Relaxed structures from a DFT study of a W vacancy near the interface of amorphous HfO2 on monolayer WSe2

They can include metastable forms and reference structures, such as a clean host or a free molecule. Learned potentials proposed many of the starting structures, and made any amorphous part.

A periodic cell (H16Hf100O208Se64W31, charge -4, net moment 2 μB), relaxed in HSE06+D3(BJ):
419
Lattice="13.1978 11.4296 0 -13.1978 11.4296 0 0 0 20.1295" pbc="T T T"
Se -2.71 3.612 1.515
Se -4.475 6.425 1.53
Se 5.344 6.397 1.546
Se -4.471 12.11 1.545
Se 8.875 12.216 1.479
Se -6.158 14.952 1.528
Se -2.819 14.957 1.533
Se -4.507 17.838 1.476
Se -1.192 17.851 1.541
Se 3.743 3.515 1.608
Se 0.515 3.582 1.588
Se -1.128 6.442 1.582
Se 2.111 6.441 1.621
Se -9.483 9.305 1.622
Se -6.125 9.284 1.567
Se -2.809 9.281 1.577
Se 0.47 9.293 1.616
Se 3.699 9.341 1.634
Se 10.339 9.314 1.568
Se 7.046 9.381 1.568
Se -11.07 12.12 1.629
Se -7.806 12.133 1.604
Se -1.178 12.125 1.593
Se 2.079 12.129 1.646
Se 5.401 12.141 1.648
Se 12.123 12.18 1.571
Se 7.053 14.914 1.576
Se 0.434 14.982 1.58
Se 3.669 14.97 1.595
Se 5.352 17.821 1.564
Se 2.069 17.863 1.602
Se 0.458 20.72 1.58
W -6.139 16.878 3.145
W -1.133 2.647 3.229
W 3.748 5.429 3.23
W -6.133 5.452 3.163
W -2.791 5.493 3.189
W -7.804 8.327 3.195
W -4.476 8.324 3.199
W -1.178 8.329 3.247
W 5.363 8.321 3.173
W 8.663 8.272 3.151
W -6.119 11.187 3.216
W -2.841 11.181 3.231
W 10.448 11.258 3.181
W -7.783 14.039 3.237
W -4.485 14.024 3.176
W -1.214 14.033 3.232
W 5.297 14.077 3.243
W 8.869 14.076 3.152
W -2.856 16.881 3.156
W 0.407 16.893 3.224
W 3.701 16.883 3.227
W -1.207 19.752 3.201
W 2.118 2.593 3.272
W 0.472 5.473 3.254
W 2.109 8.341 3.28
W -12.705 11.179 3.267
W -9.43 11.179 3.286
W 0.435 11.189 3.287
W 3.705 11.191 3.307
W 2.052 14.047 3.275
W 2.083 19.766 3.255
Se 7.062 9.306 4.731
Se -4.49 6.396 4.817
Se 5.426 6.424 4.797
Se -6.137 9.263 4.846
Se 10.291 9.31 4.799
Se 8.757 12.198 4.752
Se 7.122 14.943 4.767
Se -6.098 15.009 4.821
Se -2.874 15.01 4.841
Se -4.504 17.828 4.802
Se 5.413 17.83 4.804
Se 3.76 3.549 4.896
Se -2.788 3.614 4.861
Se 0.476 3.58 4.914
Se -1.189 6.427 4.896
Se 2.116 6.413 4.89
Se -9.428 9.247 4.903
Se -2.851 9.271 4.883
Se 0.45 9.273 4.928
Se 3.796 9.272 4.913
Se -11.077 12.122 4.939
Se -4.484 12.149 4.867
Se -1.225 12.147 4.909
Se -7.739 12.151 4.91
Se 5.468 12.197 4.933
Se 12.036 12.167 4.891
Se 0.394 15.014 4.903
Se 3.685 15.014 4.911
Se 2.05 17.844 4.87
Se -1.254 17.854 4.854
Se 0.415 20.689 4.898
Se 2.075 12.147 4.952
H 3.016 5.917 6.952
H -7.286 6.529 7.019
H 5.931 6.649 7.025
H 2.944 17.25 7.001
O 5.413 14.883 7.247
H -4.746 7.049 7.286
O -7.725 14.891 7.27
H -4.737 18.616 7.274
H 0.377 0.341 7.51
H 0.355 11.771 7.524
O 3.553 6.121 7.728
O 0.101 10.864 7.745
O 3.539 17.516 7.711
O 0.155 22.278 7.707
O 0.94 2.064 7.776
O -2.274 2.582 7.775
O 0.95 13.54 7.779
O -2.221 13.924 7.842
O -7.026 6.238 7.905
O 6.175 6.326 7.905
Hf 5.92 13.102 7.896
O -4.831 7.711 7.983
O 8.396 7.789 8.025
Hf -7.23 13.176 8.077
O -10.398 9.408 8.208
O 2.787 9.375 8.223
O -9.168 12.414 8.282
O 3.997 12.386 8.288
O 7.927 12.765 8.393
O -0.139 4.999 8.543
O -5.229 12.784 8.459
O -0.116 16.481 8.522
Hf -0.543 3.108 8.603
O 1.017 7.658 8.562
Hf -0.512 14.608 8.612
O 1.046 19.091 8.573
Hf 5.005 4.732 8.717
Hf 4.997 16.089 8.745
O -1.29 8.613 8.907
O 5.997 11.128 8.909
O -7.171 11.175 8.936
O -1.266 20.073 8.937
O -2.548 6.366 9.023
O -2.531 17.838 9.045
O 3.188 3.796 9.134
Hf 2.966 7.514 9.124
Hf 0.621 9.635 9.117
Hf -10.804 13.331 9.086
Hf 2.394 13.324 9.087
Hf 3.022 18.959 9.085
Hf 0.684 21.075 9.095
Hf 9.844 13.457 9.248
O 3.156 15.247 9.212
Hf -3.22 8.224 9.293
O -8.161 8.596 9.26
Hf -9.117 10.503 9.283
Hf 4.056 10.479 9.287
Hf -3.203 19.704 9.342
O 4.981 8.518 9.36
Hf -3.293 13.446 9.353
Hf -6.413 7.457 9.465
Hf 6.82 7.512 9.496
Hf -0.49 6.667 9.56
O 9.82 11.243 9.648
O 5.811 14.267 9.632
O -4.441 15.169 9.627
O 8.736 15.165 9.58
Hf -0.479 18.14 9.567
O -3.355 11.2 9.722
O -7.364 14.36 9.694
O -5.116 9.178 9.833
O -11.082 11.41 9.839
O 2.083 11.406 9.817
O 8.103 9.22 9.911
Hf -5.404 11.213 9.874
Hf 7.747 11.252 9.868
O -1.386 1.344 10.059
O 4.253 17.659 10.141
O 0.858 2.936 10.219
O 4.047 6.024 10.231
O 0.793 14.303 10.24
O 6.513 16.812 10.227
O -6.73 16.956 10.205
O -1.933 3.616 10.343
O -1.511 12.747 10.315
O -1.919 15.065 10.324
Hf -3.312 5.151 10.584
O 1.626 6.245 10.619
O 2.215 9.047 10.642
Hf -3.288 16.622 10.599
O 1.735 17.633 10.625
O 2.258 20.461 10.639
O -4.428 7.012 10.703
O -4.39 18.486 10.747
O -0.187 10.564 10.923
O -0.155 21.994 10.899
Hf 2.381 4.367 10.991
O 8.317 12.883 11.037
Hf -5.907 14.74 11.043
Hf 7.227 14.741 10.987
O -4.839 12.867 11.096
O 3.149 13.537 11.143
O -10.002 13.581 11.121
Hf 2.288 15.713 11.056
O -0.105 8.002 11.199
O -2.738 8.965 11.205
Hf 11.172 11.18 11.181
O -0.061 19.416 11.205
O -2.709 20.473 11.247
O -8.881 10.756 11.348
O -1.67 6.06 11.384
O 4.289 10.754 11.353
Hf -2.083 11.077 11.362
O -1.647 17.501 11.404
O -6.813 7.836 11.558
O 6.371 7.859 11.61
Hf -0.548 2.665 11.749
O -6.125 10.485 11.69
O 7.035 10.509 11.72
Hf 1.646 10.984 11.83
Hf -0.627 14.023 11.813
Hf 5.215 6.081 11.912
Hf -11.542 10.933 11.86
Hf 5.246 17.488 11.898
O -4.397 4.314 12.096
Hf 1.695 7.732 12.133
Hf -4.752 8.72 12.05
Hf 8.439 8.792 12.11
O -4.38 15.806 12.118
Hf 1.751 19.129 12.138
O -6.94 13.316 12.284
O 6.261 13.32 12.33
O 3.746 16.144 12.335
O 0.879 4.217 12.377
O 3.75 4.695 12.403
Hf -8.84 12.699 12.417
Hf 4.363 12.673 12.425
O 0.807 15.585 12.399
O 3.79 7.812 12.492
O 11.181 12.738 12.505
O -6.889 15.868 12.53
O 3.84 19.233 12.495
Hf -7.903 9.357 12.611
O 6.275 15.826 12.569
O 0.71 1.212 12.654
Hf -1.518 7.622 12.662
Hf 5.262 9.376 12.656
O 0.712 12.641 12.656
Hf -1.48 19.074 12.683
O -1.973 12.63 12.78
O -3.838 10.645 12.885
O 9.297 10.64 12.984
Hf -5.581 11.944 13.123
O 1.316 9.484 13.175
Hf 7.587 11.93 13.191
O 1.362 20.858 13.183
O -1.402 3.676 13.321
O -10.283 11.585 13.337
O 2.9 11.584 13.339
O -1.518 15.117 13.303
O -3.473 7.999 13.484
O 0.449 18.364 13.517
O -3.448 19.51 13.55
O 0.427 7.036 13.576
O -7.608 11.283 13.624
O -6.028 8.904 13.684
O 7.125 8.947 13.746
O -1.316 9.485 13.685
O 5.537 11.268 13.676
O 8.609 13.624 13.8
O -4.678 13.694 13.774
Hf 7.855 15.597 13.926
Hf -5.365 15.69 13.939
O -1.198 20.811 13.851
O -9.532 13.89 13.981
O 3.658 13.897 13.962
Hf 0.026 5.016 14.132
O -5.213 6.167 14.12
O -1.765 6.154 14.145
O 5.22 6.312 14.082
Hf -0.074 16.42 14.105
O 5.283 17.733 14.063
Hf -2.618 2.338 14.187
O -1.806 17.622 14.16
O -5.242 17.679 14.154
Hf -2.718 13.815 14.276
Hf 4.277 4.341 14.427
Hf 4.343 15.753 14.389
Hf -11.356 12.943 14.462
Hf 1.842 12.962 14.459
O 2.68 5.566 14.616
O -8.332 8.982 14.631
O 2.784 16.988 14.601
O 4.782 8.987 14.683
O 0.657 3.102 14.846
Hf 10.279 9.936 14.802
Hf -2.987 10.024 14.795
O 0.587 14.488 14.813
O 10.774 11.932 14.997
O -3.612 4.211 15.137
Hf -6.523 7.526 15.097
Hf 0.319 9.422 15.066
O -5.515 11.348 15.1
O 6.269 15.245 15.101
O -6.967 15.286 15.075
Hf -3.449 6.455 15.159
Hf 6.6 7.578 15.158
O 7.559 11.53 15.189
O -3.624 15.686 15.153
Hf -3.474 17.919 15.218
Hf 0.391 20.75 15.208
Hf 3.473 7.269 15.269
O -3.025 12.071 15.313
Hf 3.573 18.69 15.251
O 1.207 11.241 15.447
O -12.01 11.242 15.457
Hf -7.568 10.721 15.573
Hf 5.567 10.753 15.683
O 2.237 20.068 15.747
O 2.005 8.554 15.772
O -3.037 8.33 15.922
O -1.29 10.328 16.011
O -3.019 19.717 16.04
O -1.742 2.6 16.084
O -1.754 14.011 16.119
O -0.103 16.545 16.102
O -0.066 5.173 16.155
O -1.231 21.518 16.342
O -7.947 7.104 16.426
O 5.147 7.065 16.433
O 2.281 2.063 16.461
O 4.218 3.957 16.527
O -5.216 6.846 16.454
O 7.918 6.873 16.489
O 2.239 13.517 16.46
O 4.229 15.375 16.497
O -6.499 9.366 16.613
O 0.025 19.208 16.616
O 6.584 9.395 16.721
O -7.115 12.553 16.652
O 9.519 10.664 16.778
O -9.171 11.086 16.807
O 5.998 12.556 16.844
Hf 0.203 3.207 16.907
O -0.367 8.017 16.851
O 3.947 11.098 16.887
Hf -4.904 12.193 16.941
O -5.079 14.267 16.871
O 8.078 14.264 16.937
Hf 0.196 14.624 16.894
Hf 11.416 11.985 17.009
O -2.994 5.788 17.07
O 2.903 6.578 17.086
O -3.593 10.578 17.148
Hf 8.174 12.178 17.096
Hf -7.013 14.797 17.069
Hf 6.159 14.819 17.118
O -3.043 17.24 17.133
O 3.027 17.98 17.071
Hf -3.153 3.68 17.242
Hf -1.831 11.994 17.156
Hf -3.121 15.158 17.308
Hf -11.282 11.569 17.416
Hf 1.938 11.588 17.418
O 0.058 1.182 17.57
O 0.044 12.615 17.599
Hf 1.628 7.992 17.84
Hf -2.391 8.882 17.787
Hf -0.775 17.606 17.814
Hf 1.767 19.381 17.817
Hf -0.865 6.082 17.912
O 9.932 13.041 17.881
Hf -2.663 20.463 17.91
O -3.259 13.092 18.016
O -6.789 16.546 18.035
O 6.467 16.572 18.049
Hf 3.192 3.087 18.072
Hf 3.174 14.589 18.069
O -1.308 15.555 18.145
O -1.329 4.059 18.154
O 1.451 21.319 18.206
Hf -5.004 6.433 18.347
Hf 4.659 6.441 18.253
O 1.347 9.947 18.277
O 1.384 15.24 18.321
Hf 4.781 17.899 18.252
O 1.396 3.736 18.357
Hf -8.121 11.916 18.429
Hf -5.128 17.843 18.367
O -4.32 8.376 18.597
Hf -6.1 9.432 18.579
O -5.884 11.48 18.552
Hf 5.005 11.997 18.642
O -7.992 13.991 18.643
O 8.747 8.406 18.655
O -1.469 10.522 18.697
O 7.285 11.421 18.702
O 5.153 14.088 18.713
Hf 6.888 9.404 18.846
O 11.298 10.761 18.782
O -10.092 12.543 18.78
O 3.039 12.626 18.802
O -1.817 18.99 18.767
O -4.187 4.566 18.93
O 0.756 6.594 18.874
O -1.981 7.361 18.916
O 6.362 7.433 18.925
O -6.699 7.491 18.921
H -0.529 10.409 18.913
O -4.261 15.988 18.938
O 0.811 18.031 18.861
O 3.519 8.041 18.95
O 3.661 19.488 18.954
O 3.572 4.925 19.144
O 3.613 16.419 19.132
H -9.048 8.894 19.171
H 3.972 8.876 19.221
O -7.929 10.079 19.156
O 5.078 10.097 19.215
H 2.656 5.228 19.277
H 2.709 16.758 19.254
H 11.027 11.176 19.608
H -4.739 15.421 19.553
H 8.526 15.446 19.556
